1. Pt<sub>2</sub>RhRu<sub>5</sub>(11-20) slab [No. 156], d<sub>slab</sub> = 4.1 Å: DFT-r2SCAN work function 4.8 eV
2. BaRh2Zn [R3m], (11-20) surface, 8.7 Å film: r2SCAN+SOC density of states N(E) averaged over approximately E<sub>F</sub> ± 0.2 eV 0.963 states/eV per atom
3. Cs2PtF4Cl2 [I4/mmm], (100) surface, 7.0 Å film: DFT-r2SCAN electron affinity χ 4.6 eV
4. Nb2CrFeRu2 [C2/m]: DFT-PBEsol average distance from Fe to its 12 nearest neighbors 2.674 angstrom, average distance from Ru to its 12 nearest neighbors 2.676 angstrom
5. rhombohedral NbKO<sub>3</sub>, Se<sub>O</sub> defect, 1-in-21 replacement: PBE0 calculated largest energy gap near the Fermi level 3.299 eV, calculated occupied-unoccupied gap 3.299 eV
6. CoAsS [No. 198], Sb<sub>As</sub> defect, 1-in-8 replacement: LAK (remark: doubtful: it includes the strain energy of another functional's geometry) substitutional energy 0.6 eV
7. Cu4Au4In [Cm]: DFT-PBEsol density of states N(E) averaged over approximately E<sub>F</sub> ± 0.4 eV 0.299 states/eV per atom
8. Pd<sub>4</sub>CaP<sub>2</sub> [No. 136], La<sub>Ca</sub> defect, 1-in-4 replacement: r2SCAN+SOC substitutional energy -0.8 eV
9. Ni<sub>2</sub>InBiO<sub>6</sub> [No. 146], neutral Va<sub>In</sub> defect, 40 atoms per supercell, pure elements as reference: DFT-HSE06 (remark: doubtful: it includes the strain energy of another functional's geometry) formation energy E<sub>f</sub> -0.7 eV
10. BiLiBaTe<sub>3</sub> [No. 11]: DFT-HSE06 volume per atom 35 A^3/atom
11. Al<sub>4</sub>Ni<sub>2</sub>PtRu [No. 99]: SCAN+rVV10 density of states N(E) averaged over approximately E<sub>F</sub> ± 0.2 eV 0.371 states/eV per atom
12. Au<sub>4</sub>Pd<sub>4</sub>Ba<sub>3</sub> [No. 121], neutral H<sub>i</sub> defect, periodic cell with 33 atoms: optB88-vdW density of states N(E) averaged over approximately E<sub>F</sub> ± 0.4 eV 0.222 states/eV per atom